compound  space group  system  method  remark  result
LaAuGe  P63mc  neutral N interstitial, 24-atom cell, from the pure elements  PBE  -  defect formation energy -0.54 eV
rocksalt lanthanum monoselenide(001) slab  Fm$\bar{3}$m  15.3-Å-thick slab  PBEsol  -  WF 2.62 eV
MgZnAsCl  P3m1  sheet, 3 layers  PBE+D3(BJ)  doubtful  WF 2.69 eV
WGe$_{2}$ (tungsten digermanide)  I4/mmm  (001) surface plane, 12.4-Å-thick slab  PBE  -  computed E$_{g}$ 0.00 eV